First-principles data

At the r2SCAN+rVV10 level, the (110) surface of TaNiAl2 (P4/mmm) (8.0 Å film) shows a surface energy of 2.26 J/m².
At the GGA-PBEsol level, the (110) surface of Fe2Ir3Zn (P4/mmm, tetragonal) (film thickness 5.7 Å) shows a surface energy of 2.86 J/m².
At the PET-OMat-S (machine-learned potential) level, the (100) surface of Np (P4/nmm, tetragonal) (film thickness 6.8 Å) shows a surface energy of 1.52 J/m².
At the r2SCAN+SOC level, the (110) surface of MgCdSSe (P4/mmm, tetragonal) (film thickness 16.3 Å) (remark: doubtful: it includes the strain energy of another functional's geometry) shows a surface energy of 0.29 J/m².